| Crystal | Space group | Case | Functional | Remark | Result |
|---|---|---|---|---|---|
| WS2 | - | sheet, +3% biaxial strain in its plane | DFT (LDA) | - | EA 4.49 eV |
| Ge2As2Te5 | P-3m1 | +1.6% biaxial strain in (0001), no Poisson relaxation | DFT (LDA) | - | strain-induced change in total energy 4.941 meV atom⁻¹; mean in-plane stress σ_∥ (positive = tensile) 2.062 GPa |
| SrPbZrHfO6 | I-4 | - | DFT-PBEsol | - | cell volume per atom 13.7 Å3/atom |
| cubic perovskite SrNbO3 | Pm-3m | -2.4% biaxial strain in the (001) plane | DFT-PBEsol | doubtful: the k-mesh, or the interpolation on it, may be too coarse | density of states at the Fermi level 0.227 states/eV per atom |